formula, space group, theory, remark, result
NbGeAs, P4/nmm, PBEsol+DMFT, -, largest persistent d-electron local moment in the paramagnet 0.049 μB; largest instantaneous d-shell magnetic moment 1.709 μB; quasiparticle mass enhancement 1.065
C6Al2Cl10N2S4, P-1, LDA, doubtful, electron effective mass 1.81 mₑ